Calculated properties

Formula; Case; Functional; Remark; Result
the gas-phase reaction CrBr → Cr + Br; -; ωB97M-V//PBE0-D3(BJ); -; "bond strength as the dissociation enthalpy at T = 298 K 317.8 kJ mol⁻¹; Gibbs free energy of reaction at 298 K and 1 bar 292 kJ mol⁻¹; Gibbs free energy of reaction at 500 K and 1 bar 274 kJ mol⁻¹; Gibbs free energy of reaction at 700 K and 1 bar 256 kJ mol⁻¹"
the gas-phase reaction V(NtBu)Et3 → V(NtBu)Et2 + Et; -; r2SCAN-D4//PBE0-D3(BJ); -; bond strength as the dissociation enthalpy at T = 298 K 212.6 kJ mol⁻¹
the gas-phase reaction SeCl(SH) → SeCl + SH; -; ωB97M-V//PBE0-D3(BJ); not checked against measurements; "bond strength as the dissociation enthalpy at T = 298 K 233.2 kJ mol⁻¹; Gibbs free energy of reaction at 298 K and 1 bar 195 kJ mol⁻¹; Gibbs free energy of reaction at 500 K and 1 bar 168 kJ mol⁻¹; Gibbs free energy of reaction at 700 K and 1 bar 142 kJ mol⁻¹"
gas-phase reaction AlMe2(OMe) → AlMe(OMe) + Me; -; PBE0-D3(BJ); not checked against measurements; "bond strength as the dissociation enthalpy at T = 298 K 332.0 kJ mol⁻¹; reaction entropy at a temperature of 298 K and a pressure of 1 bar 149 J/(mol K)"
gas-phase reaction AgEt → Ag + Et; -; CCSD(T)//PBE0-D3(BJ); -; bond strength as the dissociation enthalpy at T = 298 K 168.4 kJ mol⁻¹
the gas-phase reaction SnMe3Br → SnMe3 + Br; -; r2SCAN-D4//PBE0-D3(BJ); -; bond strength as the dissociation enthalpy at T = 298 K 356.4 kJ mol⁻¹
gas-phase reaction Pt(CO)2 → Pt(CO) + CO; -; CCSD(T)//PBE0-D3(BJ); not checked against measurements; bond strength as the dissociation enthalpy at T = 298 K 191.0 kJ mol⁻¹
gas-phase reaction ZnI2 → ZnI + I; -; PBE0-D3(BJ); -; "bond strength as the dissociation enthalpy at T = 298 K 303.1 kJ mol⁻¹; reaction entropy at a temperature of 298 K and a pressure of 1 bar 136 J/(mol K)"
the gas-phase reaction Co(acac)(C4H6) → Co(acac) + butadiene; C4H6: butadiene, acac: acetylacetonato; r2SCAN-D4//PBE0-D3(BJ); "not checked against measurements; a ground state's spin is unsure"; bond strength as the dissociation enthalpy at T = 298 K 231.9 kJ mol⁻¹
gas-phase reaction BMe2(OPh) → BMe2 + OPh; -; ωB97M-V//PBE0-D3(BJ); not checked against measurements; "bond strength as the dissociation enthalpy at T = 298 K 499.2 kJ mol⁻¹; Gibbs free energy of reaction at 298 K and 1 bar 445 kJ mol⁻¹; Gibbs free energy of reaction at 500 K and 1 bar 406 kJ mol⁻¹; Gibbs free energy of reaction at 700 K and 1 bar 366 kJ mol⁻¹"
gas-phase reaction NbOI3 → NbOI2 + I; -; ωB97M-V//PBE0-D3(BJ); "not checked against measurements; unsure, as CCSD(T) disagrees"; "bond strength as the dissociation enthalpy at T = 298 K 267.6 kJ mol⁻¹; Gibbs free energy of reaction at 298 K and 1 bar 223 kJ mol⁻¹; Gibbs free energy of reaction at 500 K and 1 bar 192 kJ mol⁻¹; Gibbs free energy of reaction at 700 K and 1 bar 161 kJ mol⁻¹"
gas-phase reaction BiMe3 → BiMe2 + Me; -; ωB97M(2)//PBE0-D3(BJ); not checked against measurements; bond strength as the dissociation enthalpy at T = 298 K 219.3 kJ mol⁻¹
gas-phase reaction Cd(NEt2)2 → Cd(NEt2) + NEt2; -; r2SCAN-D4//PBE0-D3(BJ); not checked against measurements; bond strength as the dissociation enthalpy at T = 298 K 201.0 kJ mol⁻¹
the gas-phase reaction MgF2 → MgF + F; -; PBE0-D3(BJ); not checked against measurements; "bond strength as the dissociation enthalpy at T = 298 K 554.1 kJ mol⁻¹; reaction entropy at a temperature of 298 K and a pressure of 1 bar 133 J/(mol K)"
the gas-phase reaction InMe2(NMe2) → InMe2 + NMe2; -; ωB97M-V//PBE0-D3(BJ); not checked against measurements; "bond strength as the dissociation enthalpy at T = 298 K 264.9 kJ mol⁻¹; Gibbs free energy of reaction at 298 K and 1 bar 208 kJ mol⁻¹; Gibbs free energy of reaction at 500 K and 1 bar 169 kJ mol⁻¹; Gibbs free energy of reaction at 700 K and 1 bar 130 kJ mol⁻¹"
gas-phase reaction Nb(NtBu)(NMe2)3 → Nb(NtBu)(NMe2)2 + NMe2; -; ωB97M(2)//PBE0-D3(BJ); not checked against measurements; bond strength as the dissociation enthalpy at T = 298 K 357.0 kJ mol⁻¹
the gas-phase reaction InCl2I → InClI + Cl; -; ωB97M-V//PBE0-D3(BJ); not checked against measurements; "bond strength as the dissociation enthalpy at T = 298 K 358.3 kJ mol⁻¹; Gibbs free energy of reaction at 298 K and 1 bar 317 kJ mol⁻¹; Gibbs free energy of reaction at 500 K and 1 bar 288 kJ mol⁻¹; Gibbs free energy of reaction at 700 K and 1 bar 258 kJ mol⁻¹"
gas-phase reaction BBr2 → BBr + Br; -; ωB97M(2)//PBE0-D3(BJ); not checked against measurements; bond strength as the dissociation enthalpy at T = 298 K 271.0 kJ mol⁻¹
gas-phase reaction HfFCl3 → HfCl3 + F; -; PBE0-D3(BJ); not checked against measurements; "bond strength as the dissociation enthalpy at T = 298 K 644.6 kJ mol⁻¹; reaction entropy at a temperature of 298 K and a pressure of 1 bar 135 J/(mol K)"
gas-phase reaction Hf(NMe2)3(Me-amd) → Hf(NMe2)2(Me-amd) + NMe2; Me-amd: N,N'-dimethylacetamidinato; ωB97M(2)//PBE0-D3(BJ); not checked against measurements; bond strength as the dissociation enthalpy at T = 298 K 396.4 kJ mol⁻¹
gas-phase reaction Si(NMe2)3(Me-amd) → Si(NMe2)2(Me-amd) + NMe2; Me-amd: N,N'-dimethylacetamidinato; r2SCAN-D4//PBE0-D3(BJ); not checked against measurements; bond strength as the dissociation enthalpy at T = 298 K 327.1 kJ mol⁻¹
the gas-phase reaction Zr(NH2)3(NMe2) → Zr(NH2)3 + NMe2; -; PBE0-D3(BJ); not checked against measurements; "bond strength as the dissociation enthalpy at T = 298 K 346.1 kJ mol⁻¹; reaction entropy at a temperature of 298 K and a pressure of 1 bar 170 J/(mol K)"
gas-phase reaction FeCpH(CO)2 → FeCp(CO)2 + H; -; r2SCAN-D4//PBE0-D3(BJ); not checked against measurements; bond strength as the dissociation enthalpy at T = 298 K 266.7 kJ mol⁻¹
gas-phase reaction Al(NiPr2)3 → Al(NiPr2)2 + NiPr2; -; r2SCAN-D4//PBE0-D3(BJ); not checked against measurements; bond strength as the dissociation enthalpy at T = 298 K 326.3 kJ mol⁻¹